First-principles data

With SCAN, we obtain for intermetallic Pd2CuGa (space group No. 123) (under biaxial strain of +1.6% in the (001) plane) a near-Fermi-level density of states (DOS, window half-width ≈ 0.2 eV) of 0.197 states/eV per atom and a mean magnitude of the group velocity on the Fermi surface of 6.561 10⁵ m/s.